amorphous InGaZnO4, O vacancy (charge +1; the missing O was bonded to 2 In and 2 Zn; nearest metals In at 2.1 Å, Zn at 2.4 Å, In at 2.4 Å, Zn at 2.8 Å and Zn at 3.8 Å) / LAK on r2SCAN geometries (remark: not checked against measurements; a learned potential made the glass; it may ionize in a larger cell; this form is never the stable one in HSE06) / standard deviation of the whole ESR pattern from In, Ga and H hyperfine splittings 460.0 mT / standard deviation of the whole ESR pattern from In, Ga and H hyperfine splittings (without the nucleus that adds most) 50.7 mT / participation ratio of the spin (as a share of a cell of about 170 atoms) 0.057